Simulation summary

## a-Si<sub>3</sub>N<sub>4</sub> with 4.3 NH<sub>2</sub>/nm² and 4.3 NH/nm², reaction N-H* + Al(iBu)3 → N-Al(iBu)2* + isobutane (Al(iBu)3 = triisobutylaluminium), 2.33 nm² cell, gas at 10 Pa
transition-state theory on r²SCAN+rVV10 results
remark: this method missed its lab check on sticking probabilities; a lower path may exist; its edge-sharing tetrahedra may be unusually reactive; one patch of a glass that a learned potential made; the slab has a lower form
log10 of the site-normalized net reaction rate in s⁻¹ at 150 °C, with competing channels neglected: -1.9
log10 of the site-normalized net reaction rate in s⁻¹ at 250 °C, with competing channels neglected: 0.5
log10 of the site-normalized net reaction rate in s⁻¹ at 350 °C, with competing channels neglected: 1.4
log10 of the site-normalized net reaction rate in s⁻¹ at 450 °C, with competing channels neglected: 0.6

## clean (111) facet of Cu, reaction [C6H5N]H* + Ru(EtCp)(NC4H4) → [C6H5N]Ru(NC4H4)* + EtCpH (Ru(EtCp)(NC4H4) = (ethylcyclopentadienyl)(pyrrolyl)ruthenium) at a full inhibitor layer of aniline (bound by aniline → C6H6N* + ½ H2; 5.4 per nm²), less one molecule per cell,, 1.48 nm² cell, gas at 10 Pa
transition-state theory on r²SCAN+rVV10 results
remark: not checked against measurements; a lower path may exist; from a constrained structure, not a true saddle; the final products' energy is unknown; with estimated vibrations
log10 of the site-normalized net reaction rate in s⁻¹ at 150 °C, with competing channels neglected: -63.8
log10 of the site-normalized net reaction rate in s⁻¹ at 250 °C, with competing channels neglected: -51.7
log10 of the site-normalized net reaction rate in s⁻¹ at 350 °C, with competing channels neglected: -43.5

## a-Al<sub>2</sub>O<sub>3</sub> with an OH site density of 7.2 sites/nm², reaction O-[C3H9Si]* + InMe3 → O-InMe2* + [C3H9Si]Me (InMe3 = trimethylindium) at a full inhibitor layer of (dimethylamino)trimethylsilane (bound by SiMe3(NMe2) + H* → SiC3H9* + C2H7N; 2.7 per nm²), 1.11 nm² cell, gas at 10 Pa
transition-state theory on ωB97M-V//r²SCAN+rVV10 results
remark: not checked against measurements; one patch of a glass that a learned potential made; the slab has a lower form; with estimated vibrations
log10 of the site-normalized net reaction rate in s⁻¹ at 150 °C, with competing channels neglected: -13.4
log10 of the site-normalized net reaction rate in s⁻¹ at 250 °C, with competing channels neglected: -11.0
log10 of the site-normalized net reaction rate in s⁻¹ at 350 °C, with competing channels neglected: -9.4

## clean (100) surface of TiN, reaction [C4H11Si]* + Ru(tmm)(CO)3 → [C4H11Si]Ru(tmm)(CO)2* + CO (Ru(tmm)(CO)3 = tricarbonyl(trimethylenemethane)ruthenium) at a full inhibitor layer of butylsilane (bound by SiH3(nBu) → SiC4H11* + ½ H2; 5.6 per nm²), 1.78 nm² cell, gas at 10 Pa
transition-state theory on optB88-vdW//r²SCAN+rVV10 results
remark: not checked against measurements; from a constrained structure, not a true saddle; its electronic state is in doubt; other bonds change too; the final products' energy is unknown; with estimated vibrations
log10 of the site-normalized net reaction rate in s⁻¹ at 150 °C, with competing channels neglected: -79.2
log10 of the site-normalized net reaction rate in s⁻¹ at 250 °C, with competing channels neglected: -64.5
log10 of the site-normalized net reaction rate in s⁻¹ at 350 °C, with competing channels neglected: -54.5

## a-HfO<sub>2</sub> with an OH site density of 6.7 sites/nm², reaction HfCl4 → HfCl3* + Cl* at a full inhibitor layer of FC6H4NH2 (bound by FC6H4NH2 + OH* → C6H5NF* + H2O; 3.3 per nm²), less one molecule per cell,, 1.19 nm² cell, gas at 10 Pa
transition-state theory on optB88-vdW//r²SCAN+rVV10 results
remark: not checked against measurements; one patch of a glass that a learned potential made; the product can fall back, so it assumes a further step that takes 1 s; with estimated vibrations
log10 of the site-normalized net reaction rate in s⁻¹ at 150 °C, with competing channels neglected: -11.0
log10 of the site-normalized net reaction rate in s⁻¹ at 250 °C, with competing channels neglected: -8.7
log10 of the site-normalized net reaction rate in s⁻¹ at 350 °C, with competing channels neglected: -7.2

## non-crystalline RuO<sub>2</sub> skin on Ru(0001) carrying 3.8 OH groups per nm² (native oxide of ruthenium, modelled), reaction O-H* + Ru(tmm)(CO)3 → O-Ru(CO)3(tmm·H)* (Ru(tmm)(CO)3 = tricarbonyl(trimethylenemethane)ruthenium) at a full inhibitor layer of (dimethylamino)trimethylsilane (bound by SiMe3(NMe2) + H* → SiC3H9* + C2H7N; 2.5 per nm²), 1.57 nm² cell, gas at 10 Pa
transition-state theory on rev-vdW-DF2//r²SCAN+rVV10 results
remark: not checked against measurements; a surface atom is drawn up, over an unknown barrier; from a constrained structure, not a true saddle; its electronic state is in doubt; one patch of a glass that a learned potential made; the product can fall back, so it assumes a further step that takes 1 s; the true top may be higher; with estimated vibrations
log10 of the site-normalized net reaction rate in s⁻¹ at 150 °C, with competing channels neglected: -26.8

## a-Si<sub>2</sub>N<sub>2</sub>O with mixed termination (1.7 NH<sub>2</sub> + 3.4 OH + 3.4 NH per nm²), reaction O-H* + Hf(MeCp)2Me(OMe) → O-Hf(MeCp)2(OMe)* + CH4 (Hf(MeCp)2Me(OMe) = methoxo(methyl)bis(methylcyclopentadienyl)hafnium), 1.18 nm² cell, gas at 10 Pa
transition-state theory on optB88-vdW//r²SCAN+rVV10 results
remark: r2SCAN+rVV10 missed its lab check on sticking probabilities; its edge-sharing tetrahedra may be unusually reactive; one patch of a glass that a learned potential made; the slab has a lower form; with estimated vibrations
log10 of the site-normalized net reaction rate in s⁻¹ at 150 °C, with competing channels neglected: -0.4
log10 of the site-normalized net reaction rate in s⁻¹ at 250 °C, with competing channels neglected: -0.7
log10 of the site-normalized net reaction rate in s⁻¹ at 350 °C, with competing channels neglected: -1.3
log10 of the site-normalized net reaction rate in s⁻¹ at 450 °C, with competing channels neglected: -1.7

## 0.50 ML O/W(110) in the (2×1) phase (3-fold hollow sites), reaction [C4H9S]* + HfCl4 → Cl* + [C4H9S]HfCl3 at a full inhibitor layer of butanethiol (bound by BuSH → C4H9S* + ½ H2; 5.3 per nm²), 1.70 nm² cell, gas at 10 Pa
transition-state theory on rev-vdW-DF2//r²SCAN+rVV10 results
remark: not checked against measurements; from a constrained structure, not a true saddle; the final products' energy is unknown; with estimated vibrations
log10 of the site-normalized net reaction rate in s⁻¹ at 150 °C, with competing channels neglected: -49.6
log10 of the site-normalized net reaction rate in s⁻¹ at 250 °C, with competing channels neglected: -40.2
log10 of the site-normalized net reaction rate in s⁻¹ at 350 °C, with competing channels neglected: -33.8

## monoclinic ZrO<sub>2</sub>(-111), hydroxylated (4.5 bridging OH per nm²), reaction Si(nPr)(OMe)3 → Si(nPr)(OMe)2* + OMe* (with one of the surface's OH pulled off it and onto the Si; Si(nPr)(OMe)3 = trimethoxy(propyl)silane), 1.33 nm² cell, gas at 10 Pa
transition-state theory on r²SCAN+rVV10 results
remark: this method missed its lab check on sticking probabilities; a higher saddle may lie on the way; includes a rearrangement of the surface; the product can fall back, so it assumes a further step that takes 1 s; with estimated vibrations
log10 of the site-normalized net reaction rate in s⁻¹ at 150 °C, with competing channels neglected: -4.6
log10 of the site-normalized net reaction rate in s⁻¹ at 250 °C, with competing channels neglected: -3.7
log10 of the site-normalized net reaction rate in s⁻¹ at 350 °C, with competing channels neglected: -5.1
log10 of the site-normalized net reaction rate in s⁻¹ at 450 °C, with competing channels neglected: -7.1

## bare CoSi<sub>2</sub>(111) slab with a Si-Co-Si top trilayer, reaction Hf(NMe2)4 → Hf(NMe2)3* + NMe2* (Hf(NMe2)4 = tetrakis(dimethylamido)hafnium) at a full inhibitor layer of butanethiol (bound by BuSH → C4H9S* + H*; 3.6 per nm²), 1.10 nm² cell, gas at 10 Pa
transition-state theory on r²SCAN+rVV10 results
remark: not checked against measurements; a surface atom is drawn up, over an unknown barrier; from a constrained structure, not a true saddle; the final products' energy is unknown; with estimated vibrations
log10 of the site-normalized net reaction rate in s⁻¹ at 150 °C, with competing channels neglected: -61.5
log10 of the site-normalized net reaction rate in s⁻¹ at 250 °C, with competing channels neglected: -51.2
log10 of the site-normalized net reaction rate in s⁻¹ at 350 °C, with competing channels neglected: -44.3

## α-cristobalite SiO2(101) with 4.9 single silanols per nm², reaction O-H* + MoCl5 → O-MoCl4* + HCl at a full inhibitor layer of (dimethylamino)trimethylsilane (bound by SiMe3(NMe2) + H* → SiC3H9* + C2H7N; 2.5 per nm²), less one molecule per cell,, 1.63 nm² cell, gas at 10 Pa
transition-state theory on r²SCAN+rVV10 results
remark: not checked against measurements; an unconfirmed saddle; with estimated vibrations
log10 of the site-normalized net reaction rate in s⁻¹ at 250 °C, with competing channels neglected: 0.7
log10 of the site-normalized net reaction rate in s⁻¹ at 400 °C, with competing channels neglected: 0.1
log10 of the site-normalized net reaction rate in s⁻¹ at 550 °C, with competing channels neglected: -0.2

## Ru(0001), with a quarter layer of O in hcp hollows (2×2), reaction [C4H9S]* + HfCl4 → Cl* + [C4H9S]HfCl3 at a full inhibitor layer of butanethiol (bound by BuSH → C4H9S* + ½ H2; 5.7 per nm²), 1.76 nm² cell, gas at 10 Pa
transition-state theory on r²SCAN+rVV10 results
remark: not checked against measurements; from a constrained structure, not a true saddle; the top may be a constrained point on the way into the layer; with estimated vibrations
log10 of the site-normalized net reaction rate in s⁻¹ at 150 °C, with competing channels neglected: -23.8
log10 of the site-normalized net reaction rate in s⁻¹ at 250 °C, with competing channels neglected: -19.4
log10 of the site-normalized net reaction rate in s⁻¹ at 350 °C, with competing channels neglected: -16.3

## hydroxylated (0001) face of hexagonal La<sub>2</sub>O<sub>3</sub> at an areal OH density of 10.0 nm⁻², reaction [C6H6N]* + HfCl4 → Cl* + [C6H6N]HfCl3 at a full inhibitor layer of aniline (bound by aniline + OH* → C6H6N* + H2O; 3.3 per nm²), less one molecule per cell,, 1.20 nm² cell, gas at 10 Pa
transition-state theory on rev-vdW-DF2//r²SCAN+rVV10 results
remark: not checked against measurements; from a constrained structure, not a true saddle; in the adsorbed product the ligand only bridges to the surface; the constraint may raise the top; the products lie above the transition state; the slab has a lower form; the surface has many forms, and lower ones may exist; with estimated vibrations
log10 of the site-normalized net reaction rate in s⁻¹ at 150 °C, with competing channels neglected: 4.2
log10 of the site-normalized net reaction rate in s⁻¹ at 250 °C, with competing channels neglected: 4.1
log10 of the site-normalized net reaction rate in s⁻¹ at 350 °C, with competing channels neglected: 4.0

## bare WC(0001), ending in W, reaction RuCp2 → C10H9Ru* + H* (by C-H scission; RuCp2 = bis(cyclopentadienyl)ruthenium), 0.88 nm² cell, gas at 10 Pa
transition-state theory on optB88-vdW//r²SCAN+rVV10 results
remark: r2SCAN+rVV10 missed its lab check on sticking probabilities; a lower, reacted state exists; the adsorbed molecule has a nearly broken bond; the saddle may be that of another motion
log10 of the site-normalized net reaction rate in s⁻¹ at 150 °C, with competing channels neglected: 4.2
log10 of the site-normalized net reaction rate in s⁻¹ at 250 °C, with competing channels neglected: 4.2
log10 of the site-normalized net reaction rate in s⁻¹ at 350 °C, with competing channels neglected: 4.1
log10 of the site-normalized net reaction rate in s⁻¹ at 450 °C, with competing channels neglected: 4.1

## clean (110) facet of Mo, reaction C6H13S* → C6H13* + S* at a full inhibitor layer of hexanethiol (bound by HexSH → C6H13S* + ½ H2; 5.9 per nm²), 1.54 nm² cell
transition-state theory on r²SCAN+rVV10 results
remark: this method missed its lab check on layers' densities and losses; the loss may only thin the layer; the product can fall back, so it assumes a further step that takes 1 s; the products may lie far above their lowest places; with estimated vibrations
log10 of the site-normalized net reaction rate in s⁻¹ at 150 °C, with competing channels neglected: -1.9
log10 of the site-normalized net reaction rate in s⁻¹ at 250 °C, with competing channels neglected: -1.5
log10 of the site-normalized net reaction rate in s⁻¹ at 350 °C, with competing channels neglected: -1.3
log10 of the site-normalized net reaction rate in s⁻¹ at 450 °C, with competing channels neglected: -1.1

## pristine NiSi(010) in the Pnma setting, where b is the smallest lattice parameter, reaction [C4H9S]* + Ru(tmm)(CO)3 → [C4H9S]Ru(tmm)(CO)2* + CO (Ru(tmm)(CO)3 = tricarbonyl(trimethylenemethane)ruthenium) at a full inhibitor layer of butanethiol (bound by BuSH → C4H9S* + H*; 4.4 per nm²), less one molecule per cell,, 1.13 nm² cell, gas at 10 Pa
transition-state theory on optB88-vdW//r²SCAN+rVV10 results
remark: not checked against measurements; a spectator ligand has slipped on or left its metal; from a constrained structure, not a true saddle; other bonds change too; the product can fall back, so it assumes a further step that takes 1 s; the products lie above the transition state; the reference layer relaxed to a lower form; the slab has a lower form; with estimated vibrations
log10 of the site-normalized net reaction rate in s⁻¹ at 150 °C, with competing channels neglected: -26.9
log10 of the site-normalized net reaction rate in s⁻¹ at 250 °C, with competing channels neglected: -24.4
log10 of the site-normalized net reaction rate in s⁻¹ at 350 °C, with competing channels neglected: -20.6

## Si(100)-(2×1), with one H on each dimer atom, reaction C4H10O3P* + H2O → BuPO3H2 + OH* at a full inhibitor layer of butylphosphonic acid (bound by BuPO3H2 + H* → PC4H10O3* + H2; 5.1 per nm²), 1.18 nm² cell, gas at 10 Pa
transition-state theory on rev-vdW-DF2//r²SCAN+rVV10 results
remark: r2SCAN+rVV10 missed its lab check on layers' densities and losses
log10 of the site-normalized net reaction rate in s⁻¹ at 150 °C, with competing channels neglected: -6.7
log10 of the site-normalized net reaction rate in s⁻¹ at 250 °C, with competing channels neglected: -5.4
log10 of the site-normalized net reaction rate in s⁻¹ at 350 °C, with competing channels neglected: -4.5
log10 of the site-normalized net reaction rate in s⁻¹ at 450 °C, with competing channels neglected: -3.8

## bare C54-TiSi2(001), reaction Hf(NMe2)4 → C8H23HfN4* + H* (by C-H scission; Hf(NMe2)4 = tetrakis(dimethylamido)hafnium) at a full inhibitor layer of pyridine (bound by pyridine → C5H4N* + H*; 3.8 per nm²), 1.57 nm² cell, gas at 10 Pa
transition-state theory on rev-vdW-DF2//r²SCAN+rVV10 results
remark: not checked against measurements; assumes that the H is carried off; the slab has a lower form; with estimated vibrations
log10 of the site-normalized net reaction rate in s⁻¹ at 150 °C, with competing channels neglected: -27.2
log10 of the site-normalized net reaction rate in s⁻¹ at 250 °C, with competing channels neglected: -23.4
log10 of the site-normalized net reaction rate in s⁻¹ at 350 °C, with competing channels neglected: -20.8

## a-MoO<sub>3</sub> surface (4.1 OH nm⁻²) representing the native oxide of molybdenum, reaction O-[C6H11]* + Ru(EtCp)2 → O-Ru(EtCp)* + [C6H11]EtCp (Ru(EtCp)2 = bis(ethylcyclopentadienyl)ruthenium) at a full inhibitor layer of 3-hexyne (bound by hexyne + H* → C6H11*; 2.7 per nm²), less one molecule per cell,, 1.46 nm² cell, gas at 10 Pa
transition-state theory on HSE06-D3(BJ)//r²SCAN+rVV10 results
remark: not checked against measurements; one patch of a glass that a learned potential made; with estimated vibrations
log10 of the site-normalized net reaction rate in s⁻¹ at 150 °C, with competing channels neglected: -43.7
log10 of the site-normalized net reaction rate in s⁻¹ at 250 °C, with competing channels neglected: -35.5
log10 of the site-normalized net reaction rate in s⁻¹ at 350 °C, with competing channels neglected: -30.0

## clean (0001) facet of Co, reaction CoCp2 → Co(C5H5)* + C5H5* (CoCp2 = bis(cyclopentadienyl)cobalt) at a full inhibitor layer of butanethiol (bound by BuSH → C4H9S* + ½ H2; 6.1 per nm²), 1.47 nm² cell, gas at 10 Pa
transition-state theory on r²SCAN+rVV10 results
remark: not checked against measurements; a surface atom is drawn up, over an unknown barrier; from a constrained structure, not a true saddle; the final products' energy is unknown; with estimated vibrations
log10 of the site-normalized net reaction rate in s⁻¹ at 150 °C, with competing channels neglected: -48.6
log10 of the site-normalized net reaction rate in s⁻¹ at 250 °C, with competing channels neglected: -39.5
log10 of the site-normalized net reaction rate in s⁻¹ at 350 °C, with competing channels neglected: -33.4

## amorphous WO3 with 4.1 OH per nm² (a model of tungsten's native oxide), carrying the product of O-H* + Mo(MeCp)(CO)2(NO) → O-Mo(CO)2(NO)* + MeCpH, reaction Mo(CO)2(NO)* + H2 → Mo(CO)(NO)(H2)* + CO, 1.46 nm² cell, gas at 10 Pa
transition-state theory on optB88-vdW//r²SCAN+rVV10 results
remark: not checked against measurements; an approximate top, which may be no true saddle; includes a rearrangement of the surface; one patch of a glass that a learned potential made; the precursor's own reaction is doubtful
log10 of the site-normalized net reaction rate in s⁻¹ at 150 °C, with competing channels neglected: -10.1
log10 of the site-normalized net reaction rate in s⁻¹ at 250 °C, with competing channels neglected: -7.3
log10 of the site-normalized net reaction rate in s⁻¹ at 350 °C, with competing channels neglected: -5.4
log10 of the site-normalized net reaction rate in s⁻¹ at 450 °C, with competing channels neglected: -4.0

## ZnO(0001) (wurtzite, hydroxylated, bridging OH 5.6/nm²), reaction O-H* + Hf(NMe2)4 → O-Hf(NMe2)3* + HNMe2 (Hf(NMe2)4 = tetrakis(dimethylamido)hafnium) at a full inhibitor layer of aniline (bound by aniline + OH* → C6H6N* + H2O; 4.9 per nm²), 1.44 nm² cell, gas at 10 Pa
transition-state theory on r²SCAN+rVV10 results
remark: not checked against measurements; from a constrained structure, not a true saddle; the final products' energy is unknown; the polar slab has an unscreened field; with estimated vibrations
log10 of the site-normalized net reaction rate in s⁻¹ at 150 °C, with competing channels neglected: -77.3
log10 of the site-normalized net reaction rate in s⁻¹ at 250 °C, with competing channels neglected: -64.0
log10 of the site-normalized net reaction rate in s⁻¹ at 350 °C, with competing channels neglected: -54.9

## clean (110) surface of NiAl, reaction [C4H9S]* + HfCl4 → Cl* + [C4H9S]HfCl3 at a full inhibitor layer of butanethiol (bound by BuSH → C4H9S* + ½ H2; 6.5 per nm²), 0.92 nm² cell, gas at 10 Pa
transition-state theory on optB88-vdW//r²SCAN+rVV10 results
remark: not checked against measurements; a higher saddle may lie on the way; an inhibitor lifts off the surface, over an unknown barrier; an unconfirmed saddle; the separated products may be too high; with estimated vibrations
log10 of the site-normalized net reaction rate in s⁻¹ at 150 °C, with competing channels neglected: -10.9
log10 of the site-normalized net reaction rate in s⁻¹ at 250 °C, with competing channels neglected: -8.9
log10 of the site-normalized net reaction rate in s⁻¹ at 350 °C, with competing channels neglected: -7.4

## Si0.5Ge0.5(100)-(2×1), with one Cl on each dimer atom, reaction Cl* + Si3H8 → SiH3* + SiH2(SiH3)Cl, 1.22 nm² cell, gas at 10 Pa
transition-state theory on HSE06-D3(BJ)//r²SCAN+rVV10 results
remark: r2SCAN+rVV10 missed its lab check on sticking probabilities; a lower path may exist; one random arrangement of the alloy; with estimated vibrations
log10 of the site-normalized net reaction rate in s⁻¹ at 150 °C, with competing channels neglected: -18.8
log10 of the site-normalized net reaction rate in s⁻¹ at 250 °C, with competing channels neglected: -15.5
log10 of the site-normalized net reaction rate in s⁻¹ at 350 °C, with competing channels neglected: -13.2
log10 of the site-normalized net reaction rate in s⁻¹ at 450 °C, with competing channels neglected: -11.5